Simulation summary

With RPBE ΔSCF on r²SCAN+rVV10 geometries, we obtain for an F atom (in F5Mo; bonded to Mo; one of 3 alike) of the adsorbed product of the step MoF6 → MoF5* + F* on pristine iridium (111) substrate (adsorbate coverage of 0.98 per nm²) (remark: its lab check passed, but had no case like this; the product may have lower forms) a F 1s core-level binding energy (CLBE, Fermi-level reference, aligned to one measured peak) of 683.66 eV. Calculations on a pair of neutral P and V atoms in vacuum (lowest electronic state found, unrestricted calculation) with scalar-relativistic CCSD(T) (remark: less sure, as one determinant describes the pair poorly; unlike r2SCAN's) yield a number of unpaired electrons (nα − nβ) at r = 1.1 Å of 2. With ωB97M-V//ωB97X-D3(BJ), we obtain for gaseous WO(NH2) (name: amidooxotungsten) (remark: a ground state's spin is unsure) a change in cation energy upon geometry optimization from the neutral structure of -0.64 eV and a negative-ion energy change on relaxing from the neutral's geometry of -0.04 eV. With ωB97M(2)//PBE0-D3(BJ), we obtain for the gas-phase reaction BH2(NHtBu) → BH + tBuNH2 (remark: not checked against measurements) a ΔrH(298 K) of 504.5 kJ mol⁻¹. With transition-state theory on rev-vdW-DF2//r²SCAN+rVV10, we obtain for the reaction SiH3(NiPr2) → SiH2(NiPr2)* + H* (SiH3(NiPr2) = (diisopropylamino)silane) at a full inhibitor layer of butanethiol (bound by BuSH → C4H9S* + ½ H2; 5.7 per nm²), less one molecule per cell, on clean (0001) surface of ruthenium (1.57 nm² supercell, gas pressure 10 Pa) (remark: not checked against measurements; from a constrained structure, not a true saddle; other bonds change too; the top may be a constrained point on the way into the layer; with estimated vibrations) a log10 of the site-normalised net rate (s⁻¹) at 150 °C, parallel reactions not considered of -9.1, a log10 of the site-normalised net rate (s⁻¹) at 250 °C, parallel reactions not considered of -7.7 and a log10 of the site-normalised net rate (s⁻¹) at 350 °C, parallel reactions not considered of -6.7. Calculations on InAs (space group F-43m) doped with 5.6×10²⁰ cm⁻³ Zn occupying 3.12% of the In sublattice (periodically repeated neutral impurity, at the pure host's r2SCAN+rVV10 lattice constants, SOC not included) with r2SCAN (remark: not checked against measurements) yield a change in VBM energy due to doping, with the host atom cores as reference of 0.049 eV, a band-unfolding weight of the VBM state of 99 %, a Zn contribution to the valence band maximum of 1.2 %, a change in CBM energy due to doping, with the host atom cores as reference of 0.054 eV, a spectral weight retained by the conduction band edge of 100 % and a projection of the CBM state onto Zn of 1.2 %. Calculations on a vacancy of Ge next to interstitial H in diamond-cubic Ge in Fd-3m (net spin 0 μB at charge -1 and 1 μB at charge -2) with HISS (remark: the spin is unsure; other motions may carry the capture; such barriers missed their lab check, and real ones can be far lower) yield a Marcus barrier for valence-band hole capture by the -2 charge state of 0.48 eV. With ωB97X-D3(BJ), we obtain for an intermediate in the homogeneous gas-phase conversion of Rh(CH2CHCH2)(CO)2 and HI into RhI(CO)2 and CH3CHCH2 via protolysis (spin singlet, Rh-C retained and Rh-I formed, other reacting bonds absent) a scissile Rh–C bond distance of 2.18 Å, a Mayer bond index of the Rh-C bond that the reaction cleaves of 1.68, a scissile H–I bond distance of 2.91 Å, a Mayer bond index of the H-I bond that the reaction cleaves of 0.03, a rhodium–iodine distance for the bond that the reaction forms of 2.64 Å and a Mayer bond order for the rhodium–iodine bond established in the course of the reaction of 0.87.